Crystal  Symmetry  Case  Functional  Remark  Largest spin moment on one atom [μB]
C12H11Cl3CoN6  No. 2  at 2 GPa  r²SCAN+D3(BJ)  -  2.453
La3CeCu2O8  Amm2  at 2 GPa  HSE  -  0.042
H6MnNaRb  No. 216  -  TASK  -  3.377
C14H20CuF12N2O2  P2/c  -  HSE06+D3(BJ)  -  0.698
NiC2N2SeS  Cm  spins 120° spiral  LDA+U  -  1.373
NaFeSb2O6  R3  -  r²SCAN+rVV10  not the ground state  4.074
Dy2BiO2  I4/mmm  at 5 GPa  HSE  -  4.925
CoCs2H4  No. 139  -  HSE  -  1.032